Simulation summary

## Au2(Se2O5)(SeO3)2 (space group C2/c, no. 15)
r2SCAN meta-GGA results
theoretical smallest direct band-gap energy Eg,dir: 2.16 eV
theoretical E_gap with SO coupling: 1.99 eV

## zinc oxide, S-H pair (S(O)–H(i))
HSE06 hybrid DFT results
remark: shallow levels aren't counted
only stable charge state: 1 e

## rock-salt lead telluride (space group Fm-3m, no. 225)
r²SCAN+rVV10 results
hull distance: 0.0 meV/atom
E_coh per atom: 3.29 eV per atom
density: 8.13 g/cm³
formation energy with SOC: -0.394 eV per atom
expt.: cohesive energy 465 kJ/mol (heats of formation), density 8.16 g/cm³ (altaite, 293 K), formation enthalpy -16.7 kcal/mol (altaite)

## clinopyroxene zinc metasilicate, substitutional Li impurity at the Zn site (Li(Zn)), site 4e at 0 0.77 0.25
HSE06 hybrid DFT results
remark: further charges may be stable
ε(0/-) − Ev: 0.83 eV
Ec − ε(0/-): 4.72 eV

## titanite-type CaGe2O5 (space group C2/c, no. 15), substitutional Eu impurity at the Ca site (Eu(Ca)), in the growth that favours it most
r²SCAN with HSE06 band edges results
E_f(q = +1, EF = E_VBM): -2.92 eV
E_f(q = 0, EF = E_VBM): 0.18 eV
E_f(q = -1, EF = E_VBM): 5.23 eV

## CaLaCrWO6 (space group Pc, no. 7), (10-1)-oriented surface, half a layer of O termination above O, CaLaCrW, O, 2 O and 2 O, from the bulk band edges
HSE06 hybrid DFT results
E_vac − E_VBM: 3.94 eV

## SrLa2O4 (strontium lanthanum oxide) (space group Fd-3m, no. 227), substitutional Cr impurity at the La site (Cr(La)), in the growth that favours it most
r²SCAN with HSE06 band edges results
E_f(q = -3, EF = E_VBM): 15.68 eV

## Ba2MnReO6 (barium manganese rhenium oxide) (space group Fm-3m, no. 225)
r²SCAN+U results
average volume per atom: 13.7 Å3/atom

## Zr3NiRhPdAl3 (space group P-6, no. 174), (10-10)-oriented surface, half a layer of Al termination above Pd
r2SCAN meta-GGA results
electron work function: 4.31 eV

## palladium selenite (space group P21/m, no. 11), Pd-site vacancy (V(Pd))
HSE06 hybrid DFT results
ε(-/2-) − Ev: 0.83 eV
Ec − ε(-/2-): 2.01 eV

## Ba2BN2F (space group Pnma, no. 62), substitutional C impurity at the N site (C(N)), site 4c at 0.31 0.25 0.74
r²SCAN with HSE06 band edges results
number of singly occupied orbitals in the +1 charge state: 2
number of singly occupied orbitals in the 0 charge state: 1
number of singly occupied orbitals in the -1 charge state: 0.00

## α-quartz silica, B-Na pair (B(Si)–Na(i))
r2SCAN meta-GGA results
ε(+/0) − Ev: 0.26 eV

## CsGaSe3 (cesium gallium selenide) (space group P21/c, no. 14), substitutional I impurity at the Se site (I(Se)), site 4e at 0.5 0.67 0.69
HSE06 hybrid DFT results
ε(+/-) − Ev: 1.32 eV
Ec − ε(+/-): 1.41 eV

## orthorhombic distrontium germanide, (101)-oriented surface, Sr termination above Ge
r2SCAN meta-GGA results
electron work function: 2.54 eV

## Ag2Ga2TeS3 (space group C2, no. 5), substitutional Sr impurity at the Ag site (Sr(Ag))
HSE06 hybrid DFT results
ε(+/0) − Ev: 1.89 eV
Ec − ε(+/0): 0.02 eV

## Rb2Pb(SeO4)2 (space group R-3m, no. 166), (0001)-oriented surface, Rb termination above 3 O, from the bulk band edges
r2SCAN meta-GGA results
E_vac − E_VBM: 4.85 eV

## SrBiSe2F (space group P4/nmm), (001) surface, ending in Se over Bi
r²SCAN+rVV10 results
surface energy per unit area: 0.28 J m⁻²

## MgTe (space group F-43m), (100) surface, ending in half a plane of Mg over Te, from the bulk band edges
HSE06 hybrid DFT results
E_vac − E_VBM: 7.45 eV

## SrMg3SiN4 (space group I41/a), La on Sr's site, in the growth that favours it most
r²SCAN with HSE06 band edges results
remark: further charges may be stable
defect formation energy E^f for a mid-gap Fermi level: -0.44 eV

## Cd2TeSe (space group P-4m2, no. 115), (001)-oriented surface, half a layer of Cd termination above Se, from the bulk band edges
HSE06 hybrid DFT results
CBM depth below vacuum: 4.38 eV

## gamma-silicon nitride (space group Fd-3m, no. 227), substitutional Al impurity at the Si site (Al(Si)), site 8a at 0.12 0.12 0.12
r²SCAN with HSE06 band edges results
number of singly occupied orbitals in the +1 charge state: 0.00
number of singly occupied orbitals in the 0 charge state: 1
number of singly occupied orbitals in the -1 charge state: 0.00

## spinel CdSc2Se4, substitutional Sm impurity at the Cd site (Sm(Cd)), in the growth that favours it most
r²SCAN+rVV10 with HSE06 band edges results
defect formation energy E^f for a mid-gap Fermi level: 0.62 eV

## zinc selenide, Al-In pair (Al(Zn)–In(Zn))
r2SCAN meta-GGA results
complex binding energy for Al(Zn)^{+} + In(Zn)^{+} → (Al(Zn)–In(Zn))^{2+} (positive = bound): -0.37 eV

## Ba3Al2As4 (space group Pnma), (001) surface, ending in Ba over As
r²SCAN+rVV10 results
surface energy per unit area: 0.78 J m⁻²

## Zn4B6O12Se (space group I-43m), (100) surface, ending in half a plane of B over 2 Zn
r2SCAN meta-GGA results
theoretical E_gap at the surface: 3.54 eV

## Sr-Au-Bi compound Sr2Au2Bi (space group Cmmm, no. 65), (041)-oriented surface, Au termination above Sr2Bi
r²SCAN+rVV10 results
surface energy per unit area: 0.69 J m⁻²

## RbBS3 (space group P21/c), Cl on S's site, site 4e at 0.06 0.7 0.87, in the growth that favours it most
r²SCAN with HSE06 band edges results
remark: further charges may be stable
E_f(q = +1, EF = E_VBM): 0.36 eV
E_f(q = 0, EF = E_VBM): 1.91 eV
E_f(q = -1, EF = E_VBM): 3.36 eV

## Cu2Hg0.75Mn0.25GeS4 (space group Pmn21, no. 31), random-alloy phase
r2SCAN meta-GGA results
alloy formation energy relative to the end members: 1.3 meV/atom
solid-solution interaction parameter W: 0.055 eV per shared site
spin magnetisation per atom: 0.00 μB per atom
density: 5.19 g/cm³
relative volume deviation from Vegard's law: 0.0 %

## Ge2SiAs3 (space group C2/m), O on As's site, site 4i at 0.34 0 0.33
r²SCAN+rVV10 with HSE06 band edges results
E_ZPL (electron capture, initial charge 0): 0.66 eV
Franck-Condon shift dFC for capture of an electron by a center of charge 0: 0.36 eV
average phonon energy for electron capture in charge state 0: 25 meV
lower bound on the HR factor for electron capture at charge 0: 14.6
classical ΔEb for nonradiative electron capture at charge 0: 0.06 eV

## C19H13BrO3S (space group P-1, no. 2)
r²SCAN+rVV10 results
average volume per atom: 10.1 Å3/atom

## Zn2TiO4 (space group P4322), interstitial Zn
r²SCAN with HSE06 band edges results
remark: further charges may be stable
ε(2+/+) − Ev: 3.45 eV
Ec − ε(2+/+): 0.71 eV

## CsCl-type SmCd, (110)-oriented surface, SmCd termination above SmCd
r2SCAN meta-GGA results
isotropic surface stress f (tensile positive): 1.0 N/m